[LDA] WRh2Al (space group P4/mmm): elastic Debye temperature = 481.6 K
[LDA] Cs2NaRhF6 (space group Fm-3m): mean electron mass = 1.74 m_e